DFT results

| formula | symmetry | system | functional | remark | result |
|---|---|---|---|---|---|
| IrO<sub>2</sub> | P4<sub>2</sub>/mnm | Ga diffusion by exchange with a vacancy, substitutional on the Ir site, paired with V_Ir | r2SCAN | - | Bader charge of Ga in the lowest-energy configuration 2.04 e; local magnetic moment on Ga in the most stable configuration 0 μ_B; defect relaxation volume in the ground state -5.7 Å³; shortest Ga-O distance in the lowest-energy state 1.96 Å |
| GaN | - | Sc–F defect pair (Sc<sub>Ga</sub>–F<sub>i</sub>), charge state -1 | r2SCAN | - | Bader partial charge q on one gallium atom lying 3.5 Å from the defect center 1.61 e; Bader partial charge q on one nitrogen atom lying 3.7 Å from the defect center -1.63 e; Bader partial charge q on one gallium atom lying 4.1 Å from the defect center 1.60 e |
| beta-Ga<sub>2</sub>O<sub>3</sub> | C2/m | Ca–Si defect pair (Ca<sub>Ga</sub>–Si<sub>Ga</sub>), q = 0, 6-fold and 4-fold coordinated Ga sites, host Ga–O bond lengths 1.94–2.07 Å and 1.84–1.87 Å, respectively | r2SCAN | - | Bader partial charge q on one gallium atom lying 2.8 Å from the defect center 1.99 e; Bader partial charge q on one oxygen atom lying 2.9 Å from the defect center -1.50 e; O Bader charge (mean of 2 atoms, 3.4 Å from defect centre) -1.33 e; Bader partial charge q on one gallium atom lying 3.6 Å from the defect center 2.00 e; Bader partial charge q on one oxygen atom lying 3.8 Å from the defect center -1.32 e; Bader partial charge q on one gallium atom lying 4.0 Å from the defect center 1.91 e |
| Ga_Zr in a-Ni<sub>50</sub>Zr<sub>50</sub> | - | sample mean, one value per site | r2SCAN | a learned potential made the glass | Bader charge of Ga -0.36 e; atoms-in-molecules (AIM) volume of Ga 17.4 Å³; magnetic moment on Ga 0 μ_B; first-neighbour distance of the Ga atom 2.48 Å |
| GaAs | - | Se–H defect pair (Se<sub>As</sub>–H<sub>i</sub>), charge 0, atom: Ga with 1 H at 1.62 Å and 3 As at 2.42 Å, 1.6 Å from the defect | r2SCAN | - | ground-state q<sub>Bader</sub>(Ga) 0.74 e; Ga Bader charge variation ΔQ with respect to the perfect lattice 0.07 e |
| clean In<sub>0.5</sub>Ga<sub>0.5</sub>As(110) slab | - | surface Ga atom (bonded to 2 As, and to O of the adsorbate; 1.1 Å below the adsorbate-free surface's top heavy atom) beside reacted O3 (split into O2 (on As and Ga) and O (on As and Ga)), surface coverage 0.69 nm⁻² | r2SCAN on r2SCAN+rVV10 geometries | the alloy is an ordered stand-in; other products may be lower | ground-state partial charge on Ga from Bader analysis 0.88 e; Bader charge of Ga with the core hole (hole charge included) 0.85 e |
| α-quartz SiO2 | P3221 | Ga on Si's site next to interstitial Cu, charge 0, atom: Ga with 4 O at 1.77 to 1.87 Å, part of the defect | r2SCAN | - | ground-state q<sub>Bader</sub>(Ga) 2.00 e |
| GaP | - | Zn–vacancy defect pair (Zn<sub>Ga</sub>–V<sub>P</sub>), charge +2, atom: Ga with 3 P at 2.29 to 2.30 Å, 2.9 Å from the defect | r2SCAN | - | ground-state q<sub>Bader</sub>(Ga) 0.74 e; Ga Bader charge variation ΔQ with respect to the perfect lattice -0.06 e |